First-principles data

With r²SCAN+U, we obtain for the tantalum molybdenum oxide TaMoO4 (space group No. 109) a square root of the per-axis mean-square displacement (MSD) of Ta at 0 K of 0.028 Å, a square root of the per-axis mean-square displacement (MSD) of Mo at 0 K of 0.031 Å and a square root of the per-axis mean-square displacement (MSD) of O at 0 K of 0.056 Å.

With r²SCAN+rVV10, we obtain for AuBr (space group P42/ncm) a square root of the per-axis mean-square displacement (MSD) of Au at 0 K of 0.042 Å and a square root of the per-axis mean-square displacement (MSD) of Br at 0 K of 0.052 Å.

With r²SCAN+rVV10, we obtain for the barium strontium arsenide BaSr2As4 (space group No. 43) a square root of the per-axis mean-square displacement (MSD) of Ba at 0 K of 0.040 Å, a square root of the per-axis mean-square displacement (MSD) of Sr at 0 K of 0.045 Å and a square root of the per-axis mean-square displacement (MSD) of As at 0 K of 0.046 Å.

Calculations on the potassium platinum sulfide K2PtS2 (space group No. 71) with r²SCAN yield a square root of the per-axis mean-square displacement (MSD) of K at 0 K of 0.063 Å, a square root of the per-axis mean-square displacement (MSD) of Pt at 0 K of 0.033 Å and a square root of the per-axis mean-square displacement (MSD) of S at 0 K of 0.053 Å.